r²SCAN run on rhombohedral Be₂LaRbF₈ (space group R3̄, #148) finished: average volume per atom = 14.5 Å^3/atom
r²SCAN run on MgCu2P4 (space group Fddd) finished: density-of-states mass of conduction electrons = 0.32 m₀, 300 K effective density of conduction-band states N_C = 4.4e+18 cm^-3, spacing of the two lowest CBs = 0.24 eV, hole eff. mass = 0.53 m₀, DOS effective mass m*_DOS (holes) = 0.82 m₀, VB effective density of states at 300 K = 1.9e+19 cm^-3
r²SCAN run on PtRuO4 (space group I41md) finished: ∂E_g/∂p = -8.4 meV/GPa, theoretical dE_g/d ln V = 2.18 eV, theoretical slope of the minimum direct gap vs. ln(V/V_0) = 1.80 eV, logarithmic derivative of the magnetic moment with respect to volume = 0.94, bulk modulus of elasticity = 260 GPa
r²SCAN run on rhombohedral Pu₃Li₄AsS₈ (space group R3̄m, #166) finished: splitting between the top valence band and the next same-spin band = 0.00 eV, energy separation between the spin-up and spin-down valence-band maxima = 1.22 eV
r²SCAN run on tetragonal SnMgY₂ (space group P4/mmm, #123) finished: CIE L* = 74, color coordinate a* = 2, b* value = -2, metric chroma C*_ab = 3
r²SCAN run on triclinic Hg₂CuSrF₈ (space group P1̄, #2) finished: VB effective density of states at 300 K = 9.4e+20 cm^-3, splitting between the top valence band and the next same-spin band = 0.27 eV, energy separation between the spin-up and spin-down valence-band maxima = 0.12 eV
r²SCAN run on tetragonal Al₃NiCo₂ (space group P4/mmm, #123) (remark: metallic, and in good metals electrons carry most of the heat) finished: ratio of bulk modulus to shear modulus = 1.56, speed of longitudinal sound waves = 7.29 km/s, speed of sound (transverse waves) = 4.29 km/s, average elastic wave velocity v_m = 4.75 km/s, θ_D = 626 K, κ_L,min = 1.7 W m-1 K-1
r²SCAN run on NiAuIn2 (space group Imm2) finished: imaginary part of the dielectric constant due to interband transitions at 3 eV = 14, imaginary part of the dielectric constant due to interband transitions at 5 eV = 5.6
r²SCAN run on orthorhombic Ir₄Ba₂Si₅ (space group Cmcm, #63) finished: avg. Bader charge (Ba) = 1.26 e, avg. Bader charge (Ir) = -1.62 e, avg. Bader charge (Si) = 0.80 e
HSE06 run on triclinic W₂AlNiO₈ (space group P1, #1) finished: theoretical E_g (direct) = 1.33 eV
r²SCAN run on KTl2InF6 (space group I4/m) finished: average volume per atom = 18.4 Å^3/atom
HSE06 run on monoclinic IrCuRbCl₆ (space group C2, #5) finished: largest unsigned sphere-projected magnetic moment among copper sites = 0.68 μB
r2SCAN+U run on monoclinic VK₃F₆ (space group C2/m, #12) finished: closest V–F contact distance = 1.95 Å, closest K–F contact distance = 2.53 Å
r2SCAN+rVV10 shifted to the HSE06 gap run on monoclinic PuCe₂Cs₃Se₆ (space group C2/m, #12) finished: theoretical absorption edge offset above E_g = 0.32 eV, photon energy at which the direct absorption coefficient reaches 10 μm⁻¹ = 4.51 eV, direct absorption coefficient at 589 nm = 0.00 per μm, η_max of an ideal 0.5 μm thick solar cell (direct transitions only) = 4.2 %
r²SCAN run on rhombohedral IrRh₂Sc₄ (space group R3̄m, #166) finished: unscreened plasma frequency = 3.60 eV, root-mean-square Fermi velocity = 3.74 ×10⁵ m/s, product of electrical resistivity ρ and carrier mean free path λ = 15.2 ×10⁻¹⁶ Ω m², min. plasma freq. = 3.48 eV, largest principal plasma frequency = 3.82 eV, ρ × λ (best axis) = 13.5 ×10⁻¹⁶ Ω m²
r²SCAN run on ScNiSi2 (space group Cmcm) finished: absolute value of the nuclear quadrupole coupling constant of nickel = 3.15 MHz, highest Ni NQR frequency = 1.58 MHz
r2SCAN+rVV10 run on RhSbTe4 (space group P2/m) finished: electric field gradient V_zz at Rh = -1.54 ×10²¹ V/m², electric field gradient asymmetry η at the rhodium nucleus = 0.43, electric field gradient V_zz at Sb = 6.98 ×10²¹ V/m², electric field gradient asymmetry η at the antimony nucleus = 0.78, absolute value of the nuclear quadrupole coupling constant of antimony = 91.6 MHz, highest Sb NQR frequency = 25.1 MHz
r²SCAN run on triclinic Al₄ZnCu₇ (space group P1̄, #2) finished: (ρλ)_max (worst transport axis) = 13.8 ×10⁻¹⁶ Ω m²
r²SCAN run on hexagonal Ni₃SrGe₂ (space group P6₃/mmc, #194) finished: spectral width of the hyperbolic regime = 0.31 eV, average interband contribution to Im(ε) in the 800–2500 nm range = 17
r²SCAN run on Ag4ZnGa (space group Pmm2) finished: heat of formation = 0.00 eV per atom
HSE06 run on tetragonal GdSmLi₂F₈ (space group I4̄, #82) (remark: 4f levels left out) finished: theoretical bandgap energy = 10.03 eV
r2SCAN+rVV10 run on monoclinic Zr₄SiTe₅ (space group C2/m, #12) finished: unscreened plasma frequency = 2.66 eV, root-mean-square Fermi velocity = 4.10 ×10⁵ m/s, product of electrical resistivity ρ and carrier mean free path λ = 31.3 ×10⁻¹⁶ Ω m², min. plasma freq. = 1.53 eV, largest principal plasma frequency = 3.47 eV, ρ × λ (best axis) = 20.4 ×10⁻¹⁶ Ω m²
r²SCAN run on tetragonal Ga₂Ru₄FeSc (space group P4/mmm, #123) (remark: metallic, and in good metals electrons carry most of the heat) finished: ratio of bulk modulus to shear modulus = 2.08, speed of longitudinal sound waves = 5.97 km/s, speed of sound (transverse waves) = 3.23 km/s, average elastic wave velocity v_m = 3.61 km/s, θ_D = 446 K, κ_L,min = 1.2 W m-1 K-1
r2SCAN+rVV10 run on monoclinic C₂H₈N₆NiS₂ (space group P2₁/c, #14) finished: conduction-band effective mass = 4.50 m₀